r²SCAN+rVV10 run on H-terminated Si(001)-(2×1) with nonrebonded SB steps, reaction Si2H6(g) + H* → Si2H5* + H2(g) (exchange with a surface group; the molecule's Si atom gives one of its own H atoms to the leaving group, and takes the surface's) at a surface Si atom at a step's edge, A = 4.73 nm² per surface cell finished: d(Si–Si) at the TS (bond formed) = 3.61 Å, d(Si–H) at the TS (bond formed) = 2.75 Å, d(H–H) at the TS (bond formed) = 1.10 Å, TS bond length r(Si–H), shortest of 3 bonds broken in the reaction = 1.50 Å, TS bond length r(Si–H), longest of 3 bonds broken in the reaction = 1.64 Å, lower bound on the imaginary vibrational wavenumber of the transition state = 881 1/cm